Computed values

## monoclinic VAlSe₂Te₂ in Pm, 2D sheet, 1 layer
PBE+D3(BJ) results
remark: doubtful
work function: 5.18 eV

## NiTe, (101̄0) thin film, about 10 Å thick
PBEsol results
work function: 4.67 eV

## trigonal TiSSe in P3m1, 2D sheet, 1 layer
PBEsol results
remark: doubtful
work function: 5.50 eV

## MoGeSi in I4mm, (110) surface, 11.5 Å film
r2SCAN results
work function: 4.15 eV

## (001) β-SbO₂ surface in C2/c, 11.7 Å film
LDA results
work function: 6.47 eV

## (110) cubic SrB₆ surface in Pm3̄m, 8.9 Å film
HSE06 results
remark: doubtful
work function: 4.97 eV
experimental value: SrB6 (Pm-3m): work function 2.7 eV (effective Richardson value, thermionic emission)

## TiNb2N3 in Cmcm, (010) surface, 7.6 Å film
r2SCAN results
work function: 3.82 eV

## (110) tetragonal NiPdSi₂ surface in P4mm, 4.6 Å film
PBEsol results
work function: 4.91 eV

## (001) monoclinic Cu₃Co surface in C2/c, 7.0 Å film
r2SCAN results
work function: 4.54 eV

## InMg, (110) thin film, about 9 Å thick ({100} on the underlying cubic axes), with Ag for the outermost In
PBEsol results
work function: 3.62 eV

## (112̄0) trigonal NiCoAs₂ surface in P3̄m1, 5.4 Å film
r2SCAN results
work function: 5.03 eV

## (010) orthorhombic Al₂Mg surface in Cmmm, 18.9 Å film
LDA results
work function: 3.98 eV

## (100) monoclinic ordered W₀.₅Mo₀.₅Si₂ surface in C2/m, 15.6 Å film
PBEsol results
work function: 4.51 eV

## TiMo3N2 in Imm2, (010) surface, 4.2 Å film
r2SCAN results
work function: 3.85 eV

## (100) monoclinic WTaSi₄ surface in C2/m, 4.0 Å film
PBEsol results
work function: 4.43 eV

## (111) cubic Co surface in Fm3̄m, 10.0 Å film
PBEsol results
work function: 5.20 eV
experimental value: Co (fcc, Fm-3m): work function 5 eV